Computed values

| Crystal | Space group | Method | Result |
|---|---|---|---|
| orthorhombic In5MgLa6 | Cmmm, No. 65 | r2SCAN meta-GGA | interband ε2 (0.5 eV) 18; interband ε2 (0.75 eV) 31; interband ε2 (1 eV) 47; interband ε2 (1.25 eV) 42; interband ε2 (1.5 eV) 30; interband ε2 (2 eV) 21 |
| tetragonal Zn4LaGe3 | P4/mmm, No. 123 | r2SCAN meta-GGA | unscreened plasma energy of free electrons 4.16 eV; least unscreened plasma energy over polarisations 2.46 eV; lowest plasmon 14.30 eV; plasmonic quality −ε1/ε2 at 633 nm 0.12; sunlight absorbed by an opaque piece 38 %; daylight through a 10 nm film 20 % |